At the r2SCAN+U level, Tl-2212 (Tl2212) shows a field gradient Vzz (Tl) of -73.5 ×10²¹ V/m², a field gradient's asymmetry (Tl) of 0.00, a field gradient Vzz (Ba) of -0.94 ×10²¹ V/m², a field gradient's asymmetry (Ba) of 0.00, a quadrupole coupling size (Ba) of 5.36 MHz and a highest NQR line (Ba) of 2.68 MHz.
At the r2SCAN meta-GGA level, La$_{3}$Pd$_{4}$Si$_{2}$ in No. 12 shows a field gradient Vzz (Si) of 0.96 ×10²¹ V/m² and a field gradient's asymmetry (Si) of 0.35.
At the r2SCAN+U level, Ca$_{2}$FMoO$_{4}$ in No. 12 shows a field gradient Vzz (Ca) of 1.55 ×10²¹ V/m², a field gradient's asymmetry (Ca) of 0.97, a quadrupole coupling size (Ca) of 1.53 MHz, a highest NQR line (Ca) of 0.295 MHz, a field gradient Vzz (Mo) of -13.6 ×10²¹ V/m² and a field gradient's asymmetry (Mo) of 0.51.
At the r2SCAN+rVV10 level, Fr2Rb5O2Br3 in I4/mmm shows a field gradient Vzz (Fr) of -26.2 ×10²¹ V/m², a field gradient's asymmetry (Fr) of 0.00, a field gradient Vzz (O) of 0.29 ×10²¹ V/m², a field gradient's asymmetry (O) of 0.00, a quadrupole coupling size (O) of 0.178 MHz and a highest NQR line (O) of 0.053 MHz.
According to r2SCAN+rVV10, fluorosulphuric acid (HSO$_{3}$F) in No. 19 has a field gradient Vzz (H) of 2.63 ×10²¹ V/m², a field gradient's asymmetry (H) of 0.17, a quadrupole coupling size (H) of 0.182 MHz, a highest NQR line (H) of 0.144 MHz, a field gradient Vzz (S) of 8.05 ×10²¹ V/m² and a field gradient's asymmetry (S) of 0.90.
At the r2SCAN meta-GGA level, OsP$_{4}$Ru in No. 10 shows a field gradient Vzz (Ru) of 17.9 ×10²¹ V/m², a field gradient's asymmetry (Ru) of 0.80, a quadrupole coupling size (Ru) of 199 MHz and a highest NQR line (Ru) of 54.3 MHz.
According to r2SCAN meta-GGA, In$_{7}$Mg$_{12}$Sr$_{2}$ in No. 147 has a field gradient Vzz (Sr) of -2.37 ×10²¹ V/m², a field gradient's asymmetry (Sr) of 0.00, a quadrupole coupling size (Sr) of 17.5 MHz and a highest NQR line (Sr) of 2.91 MHz.
According to r2SCAN+U, schafarzikite (FeO$_{4}$Sb$_{2}$) has a field gradient Vzz (Fe) of 18.0 ×10²¹ V/m², a field gradient's asymmetry (Fe) of 0.32, a field gradient Vzz (Sb) of -37.9 ×10²¹ V/m², a field gradient's asymmetry (Sb) of 0.14, a quadrupole coupling size (Sb) of 498 MHz and a highest NQR line (Sb) of 149 MHz.
At the r2SCAN meta-GGA level, Sr4Hf3TiO12 in P-1 shows a field gradient Vzz (Ti) of 0.49 ×10²¹ V/m², a field gradient's asymmetry (Ti) of 0.69, a quadrupole coupling size (Ti) of 2.93 MHz and a highest NQR line (Ti) of 0.597 MHz.
At the r2SCAN+U level, KFe2(PO4)2 in P21/c shows a field gradient Vzz (K) of 2.46 ×10²¹ V/m², a field gradient's asymmetry (K) of 0.98, a quadrupole coupling size (K) of 3.58 MHz and a highest NQR line (K) of 2.06 MHz.
At the r2SCAN+rVV10 level, Br$_{8}$LaPb$_{2}$Tl in No. 10 shows a field gradient Vzz (Tl) of 3.65 ×10²¹ V/m², a field gradient's asymmetry (Tl) of 0.65, a field gradient Vzz (Pb) of -8.10 ×10²¹ V/m², a field gradient's asymmetry (Pb) of 0.57, a field gradient Vzz (La) of 3.05 ×10²¹ V/m² and a field gradient's asymmetry (La) of 0.69.
According to r2SCAN meta-GGA, Sc2IrAu in P4/mmm has a field gradient Vzz (Sc) of -0.34 ×10²¹ V/m², a field gradient's asymmetry (Sc) of 0.06, a quadrupole coupling size (Sc) of 1.81 MHz and a highest NQR line (Sc) of 0.388 MHz.
According to r2SCAN meta-GGA, CuRh$_{2}$Y$_{3}$ in No. 123 has a field gradient Vzz (Rh) of 0.47 ×10²¹ V/m², a field gradient's asymmetry (Rh) of 0.00, a field gradient Vzz (Cu) of 0.70 ×10²¹ V/m², a field gradient's asymmetry (Cu) of 0.00, a quadrupole coupling size (Cu) of 3.72 MHz and a highest NQR line (Cu) of 1.86 MHz.
At the r2SCAN meta-GGA level, Pd8AuSe2 in Cm shows a field gradient Vzz (Se) of 3.07 ×10²¹ V/m² and a field gradient's asymmetry (Se) of 0.15.
At the r2SCAN meta-GGA level, FeSbTe in No. 14 shows a field gradient Vzz (Te) of -10.1 ×10²¹ V/m² and a field gradient's asymmetry (Te) of 0.89.
At the r2SCAN meta-GGA level, TiVZn$_{4}$ in No. 123 shows a field gradient Vzz (Ti) of 1.55 ×10²¹ V/m², a field gradient's asymmetry (Ti) of 0.33, a quadrupole coupling size (Ti) of 9.27 MHz, a highest NQR line (Ti) of 1.96 MHz, a field gradient Vzz (V) of -2.34 ×10²¹ V/m² and a field gradient's asymmetry (V) of 0.75.
According to r2SCAN+rVV10, AsBi$_{2}$Y$_{3}$ in No. 139 has a field gradient Vzz (Bi) of 3.67 ×10²¹ V/m², a field gradient's asymmetry (Bi) of 0.00, a quadrupole coupling size (Bi) of 37.5 MHz, a highest NQR line (Bi) of 6.24 MHz, a field gradient Vzz (As) of -4.88 ×10²¹ V/m² and a field gradient's asymmetry (As) of 0.00.
According to r2SCAN+rVV10, InLi$_{2}$Te$_{4}$Tl in No. 82 has a field gradient Vzz (Tl) of 0.26 ×10²¹ V/m², a field gradient's asymmetry (Tl) of 0.00, a field gradient Vzz (In) of 0.77 ×10²¹ V/m², a field gradient's asymmetry (In) of 0.00, a quadrupole coupling size (In) of 14.5 MHz and a highest NQR line (In) of 2.41 MHz.
At the r2SCAN meta-GGA level, In$_{5}$O$_{12}$Y$_{3}$ in No. 230 shows a field gradient Vzz (Y) of -3.35 ×10²¹ V/m², a field gradient's asymmetry (Y) of 0.77, a field gradient Vzz (O) of 4.48 ×10²¹ V/m², a field gradient's asymmetry (O) of 0.68, a quadrupole coupling size (O) of 2.77 MHz and a highest NQR line (O) of 0.773 MHz.
At the r2SCAN meta-GGA level, AlMn$_{2}$Pd$_{8}$ in No. 12 shows a field gradient Vzz (Mn) of -1.31 ×10²¹ V/m², a field gradient's asymmetry (Mn) of 0.09, a quadrupole coupling size (Mn) of 10.5 MHz, a highest NQR line (Mn) of 3.14 MHz, a field gradient Vzz (Al) of -0.77 ×10²¹ V/m² and a field gradient's asymmetry (Al) of 0.57.
At the r2SCAN meta-GGA level, La$_{3}$NbO$_{7}$ in No. 63 shows a field gradient Vzz (Nb) of 5.56 ×10²¹ V/m², a field gradient's asymmetry (Nb) of 0.42, a quadrupole coupling size (Nb) of 43.0 MHz and a highest NQR line (Nb) of 7.07 MHz.
According to r2SCAN+rVV10, Br$_{8}$La$_{6}$Te in No. 148 has a field gradient Vzz (La) of -4.54 ×10²¹ V/m², a field gradient's asymmetry (La) of 0.51, a quadrupole coupling size (La) of 22.6 MHz, a highest NQR line (La) of 4.72 MHz, a field gradient Vzz (Te) of -0.78 ×10²¹ V/m² and a field gradient's asymmetry (Te) of 0.00.
At the r2SCAN+U+rVV10 level, Cl$_{7}$MnRb$_{3}$ in No. 127 shows a field gradient Vzz (Mn) of -1.39 ×10²¹ V/m², a field gradient's asymmetry (Mn) of 0.22, a quadrupole coupling size (Mn) of 11.1 MHz and a highest NQR line (Mn) of 3.31 MHz.
At the r2SCAN meta-GGA level, GdMo$_{2}$O$_{9}$Sb in No. 15 shows a field gradient Vzz (Sb) of -39.9 ×10²¹ V/m², a field gradient's asymmetry (Sb) of 0.04, a quadrupole coupling size (Sb) of 524 MHz and a highest NQR line (Sb) of 157 MHz.
At the r2SCAN meta-GGA level, CV$_{3}$ in No. 59 shows a field gradient Vzz (C) of 1.06 ×10²¹ V/m² and a field gradient's asymmetry (C) of 0.65.
At the r2SCAN+rVV10 level, AsBrF$_{10}$ in No. 2 shows a field gradient Vzz (As) of -5.92 ×10²¹ V/m², a field gradient's asymmetry (As) of 0.57, a quadrupole coupling size (As) of 44.5 MHz, a highest NQR line (As) of 23.4 MHz, a field gradient Vzz (Br) of -27.8 ×10²¹ V/m² and a field gradient's asymmetry (Br) of 0.50.
According to r2SCAN meta-GGA, Al$_{4}$In$_{3}$MgSr$_{2}$ in No. 115 has a field gradient Vzz (Sr) of 2.04 ×10²¹ V/m², a field gradient's asymmetry (Sr) of 0.85, a quadrupole coupling size (Sr) of 15.0 MHz, a highest NQR line (Sr) of 2.35 MHz, a field gradient Vzz (Mg) of -1.34 ×10²¹ V/m² and a field gradient's asymmetry (Mg) of 0.00.
At the r2SCAN+rVV10 level, Br$_{6}$InNa$_{5}$ in No. 12 shows a field gradient Vzz (In) of 0.76 ×10²¹ V/m², a field gradient's asymmetry (In) of 0.38, a quadrupole coupling size (In) of 14.1 MHz and a highest NQR line (In) of 2.32 MHz.
According to r2SCAN+U+rVV10, Br$_{7}$Cr$_{2}$Cs$_{2}$Rb in No. 139 has a field gradient Vzz (Cs) of -0.07 ×10²¹ V/m², a field gradient's asymmetry (Cs) of 0.00, a quadrupole coupling size (Cs) of 0.0055 MHz, a highest NQR line (Cs) of 0.0012 MHz, a field gradient Vzz (Rb) of 0.12 ×10²¹ V/m² and a field gradient's asymmetry (Rb) of 0.00.
At the r2SCAN meta-GGA level, Ca2AlO3F in P4/nmm shows a field gradient Vzz (Al) of 1.83 ×10²¹ V/m², a field gradient's asymmetry (Al) of 0.00, a quadrupole coupling size (Al) of 6.49 MHz, a highest NQR line (Al) of 1.95 MHz, a field gradient Vzz (F) of -0.32 ×10²¹ V/m² and a field gradient's asymmetry (F) of 0.00.
At the r2SCAN meta-GGA level, Ag$_{6}$AlBa$_{2}$Mg in No. 166 shows a field gradient Vzz (Ba) of -4.77 ×10²¹ V/m², a field gradient's asymmetry (Ba) of 0.00, a quadrupole coupling size (Ba) of 27.2 MHz, a highest NQR line (Ba) of 13.6 MHz, a field gradient Vzz (Mg) of -2.27 ×10²¹ V/m² and a field gradient's asymmetry (Mg) of 0.00.
According to r2SCAN+U, B$_{5}$CoLaO$_{10}$ in No. 14 has a field gradient Vzz (La) of -16.2 ×10²¹ V/m², a field gradient's asymmetry (La) of 0.34, a quadrupole coupling size (La) of 80.7 MHz, a highest NQR line (La) of 17.1 MHz, a field gradient Vzz (Co) of 7.31 ×10²¹ V/m² and a field gradient's asymmetry (Co) of 0.92.